With PBEsol, we obtain for the (100) orthorhombic platinum silicide surface (Pnma) (5.6 Å film) a density of states within about 0.2 eV of the Fermi level of 0.551 states/eV per atom.